{"formula": "amorphous SiO2 with 4.1 OH per nm²", "case": "band of the Si-O stretch of OH bonded to Si (mixed with the motion of the slab's own bonds; the higher in wavenumber of 2 such; one mode per cell) at the reacting site before the step O-H* + SiCl4 → O-SiCl3* + HCl, 1.5 nm² cell", "xc": "rev-vdW-DF2", "remark": "not checked against measurements; one small patch, and a learned potential made the glass", "IR intensity per cell with the field normal to the surface [km/mol]": 48}
{"formula": "hydroxyl-terminated α-Al2O3(0001) (15.3 μ-OH/nm²)", "case": "band of the C-H stretch of CH bonded to two C (the lower in wavenumber of 2 such; 2 modes per cell) at the reacting site after the step O-H* + Hf(MeCp)2Me(OMe) → O-Hf(MeCp)2(OMe)* + CH4, 1.4 nm² cell", "xc": "PBEsol", "remark": "not checked against measurements; the product may have lower forms; rough, from few k-points", "integrated IR absorption intensity per cell, summed over both in-plane polarisations [km/mol]": 28}
{"formula": "otherwise clean Si(001)-(2×1) surface", "case": "band of the bend of SnH bonded to three Si (2 modes per cell) at the reacting site before the step Cl* + H* → HCl(g) (at neighbouring atoms of two dimers in one row (Si-Cl and Sn-H)), 2.4 nm² cell", "xc": "PBEsol", "remark": "not checked against measurements; rough, from few k-points", "integrated IR absorption intensity per cell, summed over both in-plane polarisations [km/mol]": 480}
{"formula": "β-Si3N4(0001) with 6.0 NH2/nm² and 6.0 NH/nm²", "case": "band of the rock of CH3 bonded to N (the 4th highest in wavenumber of 4 such; one mode per cell) at the reacting site after the step N-H* + SiMe3(NMe2) → N-SiMe2(NMe2)* + CH4, 1.5 nm² cell", "xc": "r²SCAN+rVV10", "remark": "not checked against measurements; the product may have lower forms", "IR intensity per cell with the field normal to the surface [km/mol]": 0.3}
{"formula": "hydroxylated wurtzite ZnO(0001) (5.6 bridging OH/nm²)", "case": "band of the umbrella of CH3 bonded to Si (3 modes per cell) at the reacting site after the step O-H* + SiMe3(NMe2) → O-SiMe3* + HNMe2, 1.1 nm² cell", "xc": "r²SCAN+rVV10", "remark": "not checked against measurements; the slab has an unscreened polarization field; the product may have lower forms", "IR intensity per cell with the field normal to the surface [km/mol]": 20}
{"formula": "hydroxyl-covered monoclinic HfO2(001) with 7.6 bridged OH groups per nm²", "case": "band of the O-H stretch of OH bonded to three Hf (one mode per cell) at the reacting site after the step O-H* + HfCl4 → O-HfCl3* + HCl, 1.1 nm² cell", "xc": "r²SCAN+rVV10", "remark": "not checked against measurements; the product may have lower forms", "IR intensity per cell with the field normal to the surface [km/mol]": 6.5}